DFT results

| crystal | symmetry | case | method | result |
|---|---|---|---|---|
| tetragonal V$_2$S | P4/nmm | - | HISS | density of states within about 0.4 eV of the Fermi energy 0.396 states/eV per atom |
| MnGa5 | I4/mcm | Ge substituting for Ga (9-fold site), 1 in 20 | DFT (PBEsol) | density of states within about 0.4 eV of the Fermi energy 0.591 states/eV per atom; spin polarization ratio near the Fermi energy -17.39 %; maximum atom-resolved spin moment 1.455 μB |